Simulation summary

Task: estimate the DFT (PBEsol) result for the Al2CuNi (110) surface (Fm-3m, #225) (thickness t = 8.2 Å).
Answer: E_surf 1.48 J m⁻²

Task: estimate the r2SCAN meta-GGA result for the Au8Pd3 (100) surface (C2/m, #12) (thickness t = 8.6 Å).
Answer: E_surf 1.33 J m⁻²

Q: What does DFT (PBEsol) give for the As2Ga2InSb (010) surface (Cm, #8) (thickness t = 4.2 Å)?
A: The E_surf is 0.47 J m⁻².

Task: estimate the HSE06 hybrid DFT result for the TiZn3 (0001) surface (P6_3/mmc, #194) (thickness t = 4.3 Å) (remark: doubtful: it includes the strain energy of another functional's geometry).
Answer: E_surf 1.28 J m⁻²

Q: What does EAM (force field) give for the AlNi4 (001) surface (Imma, #74) (thickness t = 17.8 Å)?
A: The E_surf is 1.81 J m⁻².

Task: estimate the PET-OMat-S (machine-learned potential) result for the FeGa3Ge2La3 (10-10) surface (P-62m, #189) (thickness t = 18.5 Å).
Answer: E_surf 0.73 J m⁻²

Q: What does r2SCAN meta-GGA give for the Co3GaMg2 (10-10) surface (P6_3/mmc, #194) (thickness t = 12.6 Å) (remark: doubtful: it includes the strain energy of another functional's geometry)?
A: The E_surf is 1.76 J m⁻².

Q: What does SevenNet-l3i5 (machine-learned potential) give for the (110) surface of TiRu2Ni3Al4 (P4mm) (6.3 Å film)?
A: The E_surf is 1.81 J m⁻².

Q: What does r2SCAN meta-GGA give for the tetragonal C2Y (001) surface (I4/mmm, #139) (thickness t = 9.2 Å)?
A: The E_surf is 1.17 J m⁻².

Task: estimate the DFT (PBEsol) result for the Cu2Nb (11-20) surface (P6/mmm, #191) (thickness t = 4.2 Å).
Answer: E_surf 2.27 J m⁻²

Task: estimate the r2SCAN meta-GGA result for the (100) surface of Ta7Mo (I4/mmm) (4.6 Å film).
Answer: E_surf 2.66 J m⁻²

Q: What does r2SCAN meta-GGA give for the (10-10) surface of HfNi3Zn2 (P-3m1) (10.8 Å film)?
A: The E_surf is 2.05 J m⁻².